{"formula": "rock-salt MnO", "sg": "Fm-3m", "xc": "DFT-PBE", "remark": "not the ground state", "magnetic moment [μB per atom]": 2.45}
{"formula": "RuCo intermetallic", "sg": "Pm", "xc": "vdW-DF", "magnetic moment [μB per atom]": 0.41}
{"formula": "BaFeF₅ (barium iron fluoride)", "sg": "P2₁2₁2₁", "xc": "PBE+U", "magnetic moment [μB per atom]": 0.00}
{"formula": "FeGaO2Cl2", "case": "sheet", "xc": "DFT-PBEsol", "remark": "not the ground state", "magnetic moment [μB per atom]": 0.75}